At the r²SCAN level, the Sr 3d core level of Sr4Nb2O9 [P63/m] (reference: strontium, in space group 225) shows a core-level-to-VBM binding energy difference of 131.12 eV, a core-level shift of -3.08 eV, an initial-state contribution to the core-level shift of -4.86 eV and a relaxation contribution to the binding energy shift of 1.79 eV. According to r²SCAN, the Al 2p core level of Al4SiC4 [P63mc] (reference: aluminium, in space group 225) has a core-level-to-VBM binding energy difference of 72.44 eV, a core-level shift of -0.26 eV, an initial-state contribution to the core-level shift of -1.45 eV and a relaxation contribution to the binding energy shift of 1.19 eV. At the HSE06 level, the inner-shell 2p3/2 electrons of Ga atoms in ordered Ga$_{0.5}$Al$_{0.5}$N [Pmc2$_1$] shows a core-level-to-VBM binding energy difference of 1112.10 eV. According to HSE06, the inner-shell 3d5/2 electrons of Sn atoms in ordered Sn$_{0.75}$Ge$_{0.25}$Te [R3m] has a core-level-to-VBM binding energy difference of 483.16 eV. At the r²SCAN level, the Ti 2p core level of Ba4Zr3TiO12 [I4mm] (reference: titanium, in space group 194) shows a core-level-to-VBM binding energy difference of 455.60 eV, a core-level shift of 1.80 eV, an initial-state contribution to the core-level shift of -0.06 eV and a relaxation contribution to the binding energy shift of 1.85 eV. At the HSE06 level, the inner-shell 3d5/2 electrons of Sn atoms in BaCu$_2$SnS$_4$ [P3$_1$21] shows a core-level-to-VBM binding energy difference of 483.13 eV. At the r²SCAN level, the inner-shell 3d electrons of Sr atoms in Aurivillius-phase SrBi$_2$Ta$_2$O$_9$ [Cmc2$_1$] (reference: strontium, in space group 225) shows a core-level-to-VBM binding energy difference of 130.92 eV, a core-level shift of -3.28 eV, an initial-state contribution to the core-level shift of -4.86 eV and a relaxation contribution to the binding energy shift of 1.58 eV. According to r²SCAN, the inner-shell 2p electrons of Zn atoms in ZnO (reference: zinc, in space group 194) has a core-level-to-VBM binding energy difference of 1019.92 eV, a core-level shift of -1.88 eV, an initial-state contribution to the core-level shift of -3.92 eV and a relaxation contribution to the binding energy shift of 2.05 eV. According to HSE06, the Zn 2p3/2 core level of Cu2ZnSiS4 [Pmn21] has a core-level-to-VBM binding energy difference of 1018.92 eV. According to HSE06, the inner-shell 2p3/2 electrons of Cu atoms in chalcopyrite CuGaSe$_2$ has a core-level-to-VBM binding energy difference of 929.65 eV. At the HSE06 level, the inner-shell 2p3/2 electrons of Zn atoms in ordered Cd$_{0.25}$Zn$_{0.75}$Se [P$\bar{4}$3m] shows a core-level-to-VBM binding energy difference of 1018.23 eV. According to r²SCAN, the Cd 3d core level of Mg2CdS3 [Fdd2] (reference: cadmium, in space group 194) has a core-level-to-VBM binding energy difference of 403.72 eV, a core-level shift of -1.48 eV, an initial-state contribution to the core-level shift of -2.82 eV and a relaxation contribution to the binding energy shift of 1.33 eV. At the r²SCAN level, the inner-shell 3d electrons of Y atoms in YCuS$_2$ [Pnma] (reference: yttrium, in space group 194) shows a core-level-to-VBM binding energy difference of 156.79 eV, a core-level shift of 0.99 eV, an initial-state contribution to the core-level shift of -0.26 eV and a relaxation contribution to the binding energy shift of 1.25 eV. According to HSE06, the inner-shell 1s electrons of C atoms in C$_8$H$_8$CuN$_6$O$_4$ [P2$_1$/c] has a core-level-to-VBM binding energy difference of 284.92 eV. At the HSE06 level, the inner-shell 1s electrons of O atoms in hexagonal perovskite Ba$_5$Ta$_4$O$_{15}$ shows a core-level-to-VBM binding energy difference of 526.40 eV. According to HSE06, the Cu 2p3/2 core level of chalcopyrite CuAlS2 [I-42d] has a core-level-to-VBM binding energy difference of 929.36 eV.